Calculated properties

Crystal & Case & Method & Remark & Change in entropy from reactants to products at 298 K and 1 bar [J/(mol K)] & Zero-point energy correction to the reaction enthalpy [kJ/mol] \\
\hline
the gas-phase oxidative addition Co(CO)2(NO) + HI → CoHI(CO)2(NO) & - & ωB97X-D3(BJ) & spin-contaminated; the path may end in a higher isomer of the product & -155.3 & 11.8 \\
reaction of B(CH$_{3}$)$_{3}$ with HCl to form BCl(CH$_{3}$)$_{2}$ and CH$_{4}$ in the gas phase & - & ωB97X-D3(BJ) & - & 1.5 & 8.4 \\
gas-phase formation of NbCl$_{4}$I and SiH$_{2}$ClI from NbCl$_{5}$ and SiH$_{2}$I$_{2}$ via ligand exchange & - & ωB97X-D3(BJ) & - & 14.5 & 0.4 \\
gas-phase abstraction Pt(MeCp)(CH3)3 + H → Pt(cyclo[C(CH2)CHCHCHCH])(CH3)3 + H2 & - & ωB97X-D3(BJ) & - & 12.0 & -9.1 \\
the gas-phase reaction CH3CH2SH + Si(NH2)4 → NH3 + Si(NH2)3(SCH2CH3) & second reactant: a molecular model of an amino group; surface modeled: silicon nitride & ωB97X-D3(BJ) & - & -10.1 & 2.5 \\
gas-phase abstraction Ir(EtCp)(chd) + OH → Ir(cyclo[C(CH2CH2)CHCHCHCH])(chd) + H2O & chd: 1,3-cyclohexadiene & ωB97X-D3(BJ) & - & 13.0 & -6.1 \\
reaction of SiF$_{4}$ with N$_{2}$H$_{4}$ to form SiF$_{3}$NHNH$_{2}$ and HF in the gas phase & - & ωB97X-D3(BJ) & - & 3.9 & -8.9 \\
gas-phase formation of SiHCl$_{2}$N(CH$_{3}$)$_{2}$ and SiH$_{4}$ from SiH$_{2}$Cl$_{2}$ and SiH$_{3}$N(CH$_{3}$)$_{2}$ via ligand exchange & - & ωB97X-D3(BJ) & - & -19.6 & -3.0 \\
gas-phase reaction between NbI$_{5}$ and SiH$_{2}$ yielding the insertion product Nb(SiH$_{2}$I)I$_{4}$ & - & ωB97X-D3(BJ) & the bond is only partly broken in the product & -165.7 & 17.5 \\
the gas-phase abstraction TaBr5 + H → TaBr4 + HBr & - & ωB97X-D3(BJ) & - & 55.2 & 13.2 \\
the gas-phase ligand exchange MoO2Cl2 + SiH2I2 → MoO2ClI + SiH2ClI & - & ωB97X-D3(BJ) & - & 11.8 & 0.5 \\
gas-phase silylation TiCpCl3 + SiH4 → Ti(SiH3)CpCl2 + HCl & - & ωB97X-D3(BJ) & - & -9.7 & -2.3 \\